Q: What does r²SCAN+rVV10//rev-vdW-DF2 give for the reaction Mo(N(CH3)2)3(NH2)* → Mo(N(CH3)2)2(NH2)* + N(CH3)2* on Mo/N-terminated β-Mo2N(001) (remark: the same calculation in rev-vdW-DF2 missed its lab check; the barrier may be too low, as DFT didn't follow the whole path)?
A: The reaction barrier measured from the adsorbed reactant is 0.55 eV.

Task: estimate the r²SCAN + Landauer transport result for the fcc Ir(111) / one sheet of h-BN / fcc Ir(111) junction (listed from the bottom up, matched at 13:16:13 surface cells, strained by up to 1.2%, each crystal's close-packed rows turned from the last one's by 14° then 14°, the two leads twinned, taking the sheet's zigzag rows) (remark: this method missed its lab check on sharp joins of pure metals; an idealized interface).
Answer: AR 5.99 fΩ m², electron reflection coefficient R (mean) 91.8 % and area-normalized Landauer conductance 0.1532 ×10¹⁵ S/m²

Task: estimate the r²SCAN-D4//ωB97X-D3(BJ) result for the gas-phase dissociative electron attachment e⁻ + WSCl → WS⁻ + Cl (remark: not checked against measurements; includes a large, rough spin-orbit shift; a ground state's spin is unsure).
Answer: thermochemical threshold at 0 K 3.45 eV

Task: estimate the r²SCAN on r²SCAN+rVV10 geometries result for a C atom (bonded to 3 H and Al) of intact adsorbed AlMeCl2 on clean NiAl(110) (surface coverage 1.08 nm⁻²).
Answer: initial-state Bader charge of C (no core hole) -0.72 e, Bader charge on C in the core-hole state, including the charge of the hole -1.37 e and gain in QTAIM electron population of the adsorbate due to the core hole (exaggerates the charge transfer) 0.43

Q: What does a mean-field microkinetic model on rev-vdW-DF2 (worse than guessing on published processes) give for thermal ALD of Mo on Mo(110) using CpMo(CO)3H followed by (CH3)2NNH2 (doses: 10 Pa for 2 s then 100 Pa for 10 s, with 5 s purges) (remark: this model missed its lab check; the model has no sink for the precursor's carbon, so any that stays limits growth; no growth of Mo, with solid C favoured; that may be false, as this functional puts deposition too far uphill)?
A: The net Mo loading per cycle at T = 100 °C is 0.00 atoms/nm², the net Mo loading per cycle at T = 300 °C is 0.00 atoms/nm² and the net Mo loading per cycle at T = 400 °C is 0.00 atoms/nm².

Q: What does HSE06 on r²SCAN geometries give for an O atom (bonded to 4 In; 3.95 Å from the defect) at interstitial H (charge +1; as a hydroxyl; nearest metals Zn at 2.4 Å, In at 2.4 Å, Zn at 2.6 Å, Ga at 2.7 Å and Zn at 2.9 Å) in amorphous In-Ga-Zn-O (In:Ga:Zn = 2:2:1) (remark: such values missed their lab check; a learned potential made the glass)?
A: The NQCC C_Q for ¹⁷O is 2.04 MHz.

Task: estimate the transition-state theory on HSE06-D3(BJ)//r²SCAN+rVV10 result for the reaction O-H* + Ru(tmm)(CO)3 → O-Ru(CO)3(tmm·H)* (Ru(tmm)(CO)3 = tricarbonyl(trimethylenemethane)ruthenium) at a full inhibitor layer of acetylacetone (enol) (bound by Hacac + OH* → C5H7O2* + H2O; 3.6 per nm²) on a-Al2O3 with a surface OH coverage of 7.2 per nm² (1.11 nm² supercell, gas pressure 10 Pa) (remark: not checked against measurements; a higher saddle may lie on the way; a surface atom is drawn up, over an unknown barrier; an unconfirmed saddle; one patch of a glass that a learned potential made; the product can fall back, so it assumes a further step that takes 1 s; the slab has a lower form; with estimated vibrations).
Answer: log10 of the net rate per site in s⁻¹ at 150 °C, for this reaction in the absence of competing ones -38.0, log10 of the net rate per site in s⁻¹ at 250 °C, for this reaction in the absence of competing ones -33.5 and log10 of the net rate per site in s⁻¹ at 350 °C, for this reaction in the absence of competing ones -30.4

Task: estimate the r²SCAN+rVV10 result for Ge(100)-(2×1) with one Cl on each dimer atom and adsorbed ZrCl4 (associative (non-dissociative) adsorption at 0.78 nm⁻²).
Answer: surface deformation energy 0.23 eV, E(adsorbate in adsorbed geometry) − E(relaxed free adsorbate) 0.35 eV, interaction energy between the deformed adsorbate and the deformed surface -1.03 eV, nonlocal correlation contribution to the adsorption energy (dispersion) -0.50 eV, adsorption ΔZPE 0.02 eV and highest-frequency harmonic mode of the adsorbate 401 cm-1

Q: What does rev-vdW-DF2 give for an adlayer of acac on Al-terminated RuAl(100) (1.61 nm² cell, acac: acetylacetonate) (remark: lies above a mixture of thinner and denser layers in rev-vdW-DF2)?
A: The work function at a coverage of 1.2 per nm² is 2.90 eV, the adsorbate Bader charge, averaged over the adlayer, at 1.2 adsorbates/nm² is -1.14 e, the work function at a coverage of 1.9 per nm² is 2.74 eV, the adsorbate Bader charge, averaged over the adlayer, at 1.9 adsorbates/nm² is -1.16 e, the work function at a coverage of 4.3 per nm² is 2.27 eV and the adsorbate Bader charge, averaged over the adlayer, at 4.3 adsorbates/nm² is -1.17 e.

Task: estimate the RPBE result for interstitial O at the asymmetric 35.4° grain boundary (1 -4 1)/(-11 -4 5) (Σ27) in fcc Rh (site ranked 132 of 146 from the most stable by a learned potential, 1.09 solute atoms per nm²) (remark: not checked against measurements).
Answer: segregation energy E_seg, referenced to the lowest-energy site in bulk Rh (negative means segregation is favorable) -0.10 eV

Task: estimate the ωB97X-D3(BJ) result for gaseous Sc(HCOO)Cp2.
Answer: dipole moment μ 0.60 D

Q: What does r²SCAN-D4//ωB97X-D3(BJ) give for the gas-phase dissociation SiCl2(SMe2) → SiCl2 + Me2S (remark: not checked against measurements)?
A: The D_0 is 0.84 eV.

Task: estimate the rev-vdW-DF2 result for the reaction Al(N(CH3)2)Br2* → Al(N(CH3)2)Br* + Br* on Al-terminated Al3Ti(110) (remark: this method puts whole depositions too far uphill).
Answer: reaction energy with each species adsorbed separately 0.13 eV

Q: What does LAK on r²SCAN geometries give for an O atom (bonded to 2 In and 1 Ga at 1.83 to 2.18 Å) in InGaZnO4 in the amorphous state (melt-quench model no. 8, without defects) (remark: such values missed their lab check; a learned potential made the glass)?
A: The NQCC C_Q for ¹⁷O is 5.30 MHz.

Q: What does B2GP-PLYP-D3(BJ)//ωB97X-D3(BJ) give for the gas-phase dissociative electron attachment e⁻ + BMe2(NEtMe) → BMe2⁻ + NEtMe (remark: not checked against measurements)?
A: The thermochemical threshold at 0 K is 5.25 eV.

Q: What does HSE06 (partly with r²SCAN force constants) + T-matrix and Boltzmann transport give for a Ca dopant on an In site (Ca(In)) in zinc-blende indium arsenide (space group F-43m) (defect charge -1, concentration 1e20 cm⁻³, carrier-phonon scattering not included) (remark: the same calculation in r2SCAN missed its lab check on dopants that give free carriers; the defect's scattering is probably a little low)?
A: The average inverse relaxation time for phonon-defect scattering at 0.5 THz (force-constant change ΔK only) is 0.32 ns⁻¹, the average inverse relaxation time for phonon-defect scattering at 1 THz (force-constant change ΔK only) is 25 ns⁻¹, the average inverse relaxation time for phonon-defect scattering at 1.5 THz (force-constant change ΔK only) is 76 ns⁻¹ and the average inverse relaxation time for phonon-defect scattering at 2 THz (force-constant change ΔK only) is 38 ns⁻¹.

Q: What does transition-state theory on PBE0-D3(BJ) give for the gas-phase reaction Te(NMe2)2 + NH3 → Te(NH2)(NMe2) + HNMe2 (remark: not checked against measurements; the barrier from the reactants' complex may be much higher)?
A: The log10(k_obs/s⁻¹) under pseudo-first-order conditions, 100 Pa co-reactant, 200 °C is -4.8, the log10(k_obs/s⁻¹) under pseudo-first-order conditions, 100 Pa co-reactant, 300 °C is -3.5 and the log10(k_obs/s⁻¹) under pseudo-first-order conditions, 100 Pa co-reactant, 400 °C is -2.6.

Task: estimate the RPBE//rev-vdW-DF2 result for Al/Co-terminated CoAl(110) with adsorbed NH3 (remark: the same calculation in rev-vdW-DF2 missed its lab check on binding energies).
Answer: Gibbs free energy change on adsorption (harmonic) at 200 °C and 10 Pa 0.66 eV, Gibbs free energy change on adsorption (harmonic) at 300 °C and 10 Pa 0.88 eV and Gibbs free energy change on adsorption (harmonic) at 400 °C and 10 Pa 1.10 eV

Task: estimate the r²SCAN-D4//ωB97X-D3(BJ) result for the gas-phase dissociative electron attachment e⁻ + InH(NMe3) → InH⁻ + NMe3 (remark: not checked against measurements).
Answer: thermochemical threshold at 0 K 0.12 eV

Q: What does GGA-PBEsol give for one adsorbed Ti atom on the bare (10-10) surface of GaN (remark: the same calculation in r2SCAN+rVV10 missed its lab check on barriers; the adatom is metastable, as it's lower once it enters or rearranges the surface)?
A: The surface migration energy by the hopping mechanism, second easiest direction is 3.158 eV.

Q: What does harmonic transition-state theory on rev-vdW-DF2 give for the reaction Ru(cymene)(chd)* → Ru(cyclo[C(C(CH3)2)CHCHC(CH3)CHCH])(chd)* + H* on Ru(0001) precovered with 5.0 H per nm² (1.59 nm² cell, chd: 1,3-cyclohexadiene, cymene: p-cymene) (remark: this method missed its lab check on clean surfaces' barriers; the search may have missed a lower arrangement of the layer; may be too fast, as any rise to the separated fragments isn't counted)?
A: The log10 of the rate constant of the forward reaction in s⁻¹ at 200 °C is 10.9, the log10 of the rate constant of the forward reaction in s⁻¹ at 300 °C is 11.3 and the log10 of the rate constant of the forward reaction in s⁻¹ at 400 °C is 11.6.

Q: What does rev-vdW-DF2 give for SiCl2I adsorbed on Si-terminated TiSi(210) (axes b < c < a) (remark: some starts fell apart, so it may be short-lived)?
A: The net Bader charge of the adsorbate is -0.73 e, the Δφ on adsorption at 0.97 nm² per adsorbate is 0.46 eV and the harmonic ν_max of the adsorbate is 481 cm-1.

Task: estimate the r²SCAN result for an O atom (bonded to 1 In, 1 Ga and 2 Zn; 2.77 Å from the defect) at interstitial H (charge -1; as H on metal; nearest metals Zn at 1.6 Å, Zn at 1.8 Å, In at 2.9 Å, Zn at 3.0 Å and In at 3.3 Å) in amorphous In-Ga-Zn oxide (In:Ga:Zn = 1:1:4) (remark: not checked against measurements; a learned potential made the glass; usually not the lowest form at this charge; without the cell's charged background, about 0.2 eV higher per unit of positive charge; with the core hole its sign may differ).
Answer: initial-state chemical shift of the O 1s binding energy from its mean in the defect-free film -0.14 eV and initial-state O 1s core-level binding energy shift relative to the same atom in the defect-free structure -0.09 eV

Q: What does DD-PBE0 on HSE06 geometries give for an O dopant on a C site next to a B dopant on a C site (O(C)–B(C)) in 4H-silicon carbide (4H crystal, complex on hexagonal (h) and cubic (k) carbon sites, Q = 0, electron spin 1/2, roughly Cs geometry)?
A: The total net spin on boron atoms is 0.01 electrons, the total net spin on carbon atoms is 0.20 electrons, the total net spin on oxygen atoms is 0.11 electrons and the total net spin on silicon atoms is 0.69 electrons.

Task: estimate the r²SCAN result for a Zn atom (neighbours O at 1.91, 1.95, 2.20 and 2.27 Å; nearest metal Zn at 3.15 Å; 2.1 Å from the defect) at an O vacancy (charge +1; the missing O was bonded to 4 Zn; nearest metals Zn at 1.7 Å, Zn at 2.1 Å, Zn at 2.1 Å, Zn at 2.6 Å and Zn at 3.2 Å) in amorphous Ga-Zn oxide (Ga:Zn = 1:2) (remark: a learned potential made the glass; this form is never the stable one in HSE06).
Answer: integrated s spin density within the atom's PAW sphere 0.028 electrons, spin-up minus spin-down p occupancy of the atom's PAW sphere 0.022 electrons and d contribution to the atomic spin moment inside the PAW sphere 0.005 electrons

Q: What does PBEsol (partly with r²SCAN force constants) + T-matrix and Boltzmann transport give for an interstitial B atom (B(i)) in β-silicon nitride (direction-averaged, defect charge +1, carrier-phonon scattering not included) (remark: the same calculation in r2SCAN missed its lab check on dopants that give free carriers; the defect's scattering is probably a little low; this method makes the pure crystal's conductivity far too high; a defect's relative effect may be much too large)?
A: The n_defect for a 10% reduction in κ_L at 300 K is 7.6e+18 cm⁻³ and the n_defect for a 50% reduction in κ_L at 300 K is 1.1e+20 cm⁻³.

Task: estimate the harmonic transition-state theory on rev-vdW-DF2 result for the reaction COH* → OH* + C* on Si-terminated CoSi2(111) (remark: this method missed its lab check on barriers; the surface itself rearranges; a lower minimum than the products' lies just after the saddle).
Answer: lg(k_rev/s⁻¹) at 300 °C, site-normalised, unit coverages 2.8

Q: What does r²SCAN give for interstitial Al in zinc-blende InP (space group F-43m) (in the lowest form on its migration path) (remark: this method missed its lab check)?
A: The relaxation volume at charge +3, Fermi level at the top of the valence band is 24.1 Å3 and the V_rel (q = +3, E_F = CBM) is 65.2 Å3.

Q: What does r²SCAN+rVV10 give for a polar o-phase (Pca21) ZrO2 (011) film with 4 layers of metal ions and vacuum on both sides (polar c axis, 38 Å² surface cell with 3 H2O adsorbed per face and 1 H⁺ moved from the P+ face to the P− face) (remark: not checked against measurements; some molecules are loosely bound and turn easily; sensitive to the arrangement of H)?
A: The vacuum level on the side the polarization points toward minus that on the opposite side is 0.03 eV.

Q: What does GGA-PBEsol give for BaTiO3 (perovskite, 8 f.u. cell, 1 Al in place of Ti, 1 F in place of O) (zero-stress geometry with Cm symmetry, lowest-energy atomic arrangement found, axes chosen so that a_pc ≤ b_pc ≤ c_pc) (remark: not checked against measurements)?
A: The lattice parameter a is 3.947 Å, the cell parameter along the b axis is 3.947 Å, the c-axis lattice constant is 4.042 Å, the formula-unit volume is 62.96 Å3, the average M–X–M angle between connected octahedra is 174.4 ° and the largest absolute difference between a cell angle and 90° is 0.1 °.

Q: What does r²SCAN give for Zn on Si's site in alpha-quartz SiO2 (space group P3221) (net spin 0 μB at charge 0 and 1 μB at charge -1) (remark: the spin is unsure; a lower electronic state was found; one vibration describes it poorly; such barriers missed their lab check, and real ones can be far lower)?
A: The classical h⁺ capture barrier (CCD curve crossing, q_initial = -1) is 0.09 eV.

Task: estimate the ωB97M-V/SMD//B3LYP-D4 result for the second transition state in the aqueous cleavage of the Si-O bond of Si(OSiH3)2(OH)-OSiH3 (a cluster model of SiO2) by H3PO4 (3 further explicit waters, etchant at 1 mol/L, associative path; at this point: Si-O breaks).
Answer: Si–O(leaving group) Wiberg bond index 0.23, partial charge on the central Si from IAO population analysis 1.89 e and IAO charge on the leaving O -0.86 e